Computed values

We ran DD-PBE0 on oxygen interstitial (O_i) in low-density amorphous InGaZnO4, density 5.24 g/cc (at a site where it rests at charge 0 as a peroxide ion, with O bonded to Ga at 1.93 Å, Zn at 2.25 Å, In at 2.48 Å, and O bonded to Zn at 2.11 Å, In at 2.15 Å, Zn at 2.38 Å) (remark: a learned potential made the glass; not checked against measurements, and a related check on crystals missed; a single hole may be bound too weakly; one site in one model; a lower form of another sort isn't counted) and found that its (0/−) CTL below the CBM is 1.31 eV, its (−/2−) CTL below the CBM is 2.06 eV, its (0/−) CTL above the VBM is 2.61 eV and its (−/2−) CTL above the VBM is 1.86 eV.
We ran dielectric-dependent range-separated hybrid r2SCAN on N-site OH substitutional in a freestanding hexagonal BN sheet (remark: the conduction band edge is a weakly bound state; such values missed their lab check) and found that its (2+/0) CTL below the CBM is 6.66 eV.
When O at an interstitial site in amorphous In-Ga-Zn oxide (In:Ga:Zn = 1:1:2 at. ratio) (at a site where it rests at charge 0 as a peroxide ion, with O bonded to Ga at 2.13 Å, Zn at 2.16 Å, In at 2.22 Å, and O bonded to Ga at 1.91 Å, Zn at 2.10 Å, Zn at 2.11 Å) is calculated with HSE06 (relaxed in HSE06) (remark: a learned potential made the glass; not checked against measurements, and a related check on crystals missed; one site in one model; includes a lasting rearrangement of the glass), the (−/2−) CTL below the CBM is 1.20 eV, the (0/2−) CTL above the VBM is 1.54 eV and the (−/2−) CTL above the VBM is 1.26 eV.
When H at an interstitial site in amorphous In-Ga-Zn oxide (In:Ga:Zn = 3:1:2 at. ratio) (168-atom cell, configuration 1) is calculated with DD-PBE0 (remark: a learned potential made the glass; not checked against measurements), the depth of the (+1/-1) level below the conduction band edge with each charge state at its most stable site and only the hydride counted at -1 is -0.78 eV and the trap depth below E_C of the (+1/-1) level, with the energetically preferred site taken for each charge is -0.67 eV.
We ran HISS on O interstitial in amorphous Ga-Zn-O (Ga:Zn = 5:1) (site where the 0 charge state forms a peroxide anion, each O coordinated to two Ga, at 1.93 and 1.95 Å for one O and 2.02 and 2.04 Å for the other) (remark: a learned potential made the glass; not checked against measurements, and a related check on crystals missed; one site in one model; includes a lasting rearrangement of the glass) and found that its (0/2−) CTL below the CBM is 2.25 eV and its (0/2−) CTL above the VBM is 2.00 eV.
We ran HSE06 (relaxed in HSE06) on N on O's site in amorphous In-Ga-Zn oxide (In:Ga:Zn = 1:3:2) (at an O site originally bonded to Ga at 1.84 Å, Ga at 1.85 Å, Zn at 1.99 Å) (remark: a learned potential made the glass; not checked against measurements, and a related check on crystals missed; one site in one model) and found that its (+/0) CTL below the CBM is 1.19 eV, its (0/−) CTL below the CBM is 0.98 eV, its (+/−) CTL above the VBM is 1.79 eV, its (+/0) CTL above the VBM is 1.69 eV and its (0/−) CTL above the VBM is 1.89 eV.
We ran HISS on an interstitial O2 molecule in amorphous In-Ga oxide (In:Ga = 3:1) (at a site beside a void where it rests at charge 0 as a triplet O2 molecule, with O bonded to In at 2.64 Å, and O bonded to no metal) (remark: a learned potential made the glass; not checked against measurements, and a related check on crystals missed; one site in one model) and found that its (0/2−) CTL below the CBM is 0.79 eV, its (0/−) CTL below the CBM is 1.03 eV and its (−/2−) CTL below the CBM is 0.56 eV.
We ran HSE06 on an O vacancy in amorphous In-Ga oxide (In:Ga = 1:1) (180-atom sample no. 7) (remark: a learned potential made the glass; not checked against measurements; the RPA puts such levels lower in energy; corrected for the glass's own relaxation) and found that its trap depth below E_C of the (+2/0) level, with the energetically preferred site taken for each charge is -0.15 eV.
When O at an interstitial site in amorphous In-Ga-Zn oxide (In:Ga:Zn = 4:1:1 at. ratio) (site geometry at q = 0: peroxide, O(1)–In 2.16, 2.18 Å, O(2)–Zn 2.07 Å, O(2)–In 2.32, 2.40 Å) is calculated with HSE06 (relaxed in HSE06) (remark: a learned potential made the glass; not checked against measurements, and a related check on crystals missed; one site in one model), the (0/−) CTL below the CBM is 0.53 eV, the (−/2−) CTL below the CBM is 1.37 eV, the (0/2−) CTL above the VBM is 1.48 eV, the (0/−) CTL above the VBM is 1.90 eV and the (−/2−) CTL above the VBM is 1.05 eV.
When N on O's site in amorphous In-Zn oxide (In:Zn = 2:1) (at an O site originally bonded to In at 2.11 Å, In at 2.14 Å, In at 2.16 Å, Zn at 2.39 Å) is calculated with HISS (remark: a learned potential made the glass; not checked against measurements, and a related check on crystals missed; a single hole may be bound too weakly; one site in one model), the (+/0) CTL below the CBM is 0.77 eV, the (0/−) CTL below the CBM is 0.14 eV, the (+/0) CTL above the VBM is 2.06 eV and the (0/−) CTL above the VBM is 2.69 eV.
We ran HSE06 on V_O in a-In-Ga-Zn-O (In:Ga:Zn = 3:1:1) (168-atom cell, configuration 5) (remark: a learned potential made the glass; not checked against measurements; the RPA puts such levels lower in energy) and found that its trap depth below E_C of the (+2/0) level, with the energetically preferred site taken for each charge is -0.17 eV.
When interstitial H in amorphous In-Ga-Zn oxide (In:Ga:Zn = 5:1:6) (162-atom sample no. 4) is calculated with HSE06 (relaxed in HSE06) (remark: a learned potential made the glass; not checked against measurements; the RPA puts such levels lower in energy), the depth of the (+1/-1) level below the conduction band edge with each charge state at its most stable site and only the hydride counted at -1 is -0.97 eV and the trap depth below E_C of the (+1/-1) level, with the energetically preferred site taken for each charge is -0.67 eV.